Computed values

compound; space group; case; theory; remark; result
Y₂SeSCl₂; Pmm2; -; DD-PBE0; -; theoretical band gap 4.15 eV
IrN₂; P2₁/c; +2.4% strain applied along the [010] axis; DFT-PBEsol; -; mean atomic volume 9.2 Å^3/atom
ordered Ga₀.₄In₀.₆N; R3m; -; DFT-PBEsol; -; frequency of the lowest Γ-point optical mode (negative values denote imaginary frequencies) 55.10 cm-1
Ta₃CrRu₄; Im3̄m; in the V₃CrRu₄ lattice; DFT-PBEsol; without LO-TO splitting; ω_max(Γ) 314 cm-1
Al₂BP₃; P3m1; biaxially strained by -1.5% in the (0001) plane, cell otherwise fixed; DD-PBE0; -; theoretical band gap 1.47 eV
LiSrCuClF₅; P1; -; DFT (r2SCAN); -; "ρ 3.711 g/cm3; average nearest-neighbor distance 2.007 Å; unit-cell edge length a 5.260 Å; length of lattice vector b 5.282 Å; cell length c 5.414 Å; mean interatomic distance between fluorine and its 2 nearest neighbouring atoms 1.960 Å"
Cs3NaMoWO8; P3m1; -; DFT-PBEsol; -; frequency of the lowest Γ-point optical mode (negative values denote imaginary frequencies) 27.45 cm-1
Zn₄Hg₂Se₄TeS; Cm; -; DFT-PBEsol; -; mean atomic volume 24.7 Å^3/atom
MgZn3STe3; Amm2; -; DFT (r2SCAN); -; theoretical E_g^dir 0.961 eV
Zr₂VFe₃; R3̄m; 8 GPa; MACE-MPA-0 (machine-learned potential); -; frequency of the lowest Γ-point optical mode (negative values denote imaginary frequencies) 130.7 cm-1
ordered Sn₀.₁₂₅Si₀.₈₇₅; R3m; (0001)-plane biaxial strain: -1%; MS0; -; "strain energy per atom 3.094 meV/atom; mean in-plane stress (negative in compression) -2.240 GPa"
InGaAl2Sb4; P-42m; -; DFT (LDA); -; average electron effective mass 0.12 m0
ScN; P4₂/mnm; -; HISS; -; maximum zone-centre phonon frequency ω_max of the modelled cell 704.8 cm-1
TaIrNi; Imm2; -; DFT (r2SCAN); without LO-TO splitting; ω_max(Γ) 216 cm-1
AgLa2Y; P4/mmm; -; optB88-vdW; -; theoretical band gap 0.00 eV
Pd₃Au₂Sn; P2/m; -; DFT (r2SCAN); -; "electronic DOS in a window of about ±0.4 eV centered on the Fermi energy 0.303 states/eV per atom; maximum zone-centre phonon frequency ω_max of the modelled cell 184.6 cm-1"
Hf5Au; Cmmm; -; DFT (r2SCAN); without LO-TO splitting; ω_max(Γ) 152 cm-1
Pt₃Si₂; Cmcm; -; r2SCAN-L; doubtful: it includes the strain energy of another functional's geometry; formation energy -0.54 eV per atom
NbWS2Te2; P3m1; -; BEEF-vdW; -; formation energy -0.53 eV per atom
Bi2WO6; Aea2; -1.5% uniaxial strain along [010]; CAM-B3LYP; -; theoretical band gap 6.23 eV
Sc3As2S; Immm; -3% biaxial strain in the (100) plane, other dimensions held; hybrid DFT (HSE06); -; "strain energy per atom 27.60 meV/atom; mean in-plane stress (negative in compression) -8.147 GPa"
Ta₄Cr; R3̄m; in the V₄Cr lattice; hybrid DFT (HSE06); -; theoretical band gap 0.00 eV
ScGe2TaO8; I-4; -; DFT (r2SCAN); -; formation energy -2.61 eV per atom
BeCdSe₂; Pmc2₁; -; OFR2; -; average electron effective mass 0.16 m0